Simulation summary

compound, space group, system, method, remark, total spin magnetic moment of the cell [μ_B], largest single-site spin moment (m_max) [μ_B]
Ge3Si3N8, P-6, "Al substituting for Ge, 16.7% Al", DFT-PBEsol, "doubtful: the moment doesn't fit the electron count, so bands are partly filled on this k-mesh", 0.773, 0.178
Y2InScO6, R3, "zinc incorporated on the yttrium sublattice (Zn_Y) (site 2 of 2), 12.5% Zn doping", WC, "doubtful: a missing or small moment may come from starting with too little spin, or none", 0.000, 0.000
Cd3Zn3S5Se, P3m1, "neutral Cd vacancy (site 1 of 3), 36-atom cell", DFT-PBEsol, doubtful, 0.155, 0.034
Al5GaAs6, P3m1, "neutral gallium vacancy (V_Ga), 48-atom supercell", DFT-PBE, "doubtful: the moment doesn't fit the electron count, so bands are partly filled on this k-mesh", 0.835, 0.158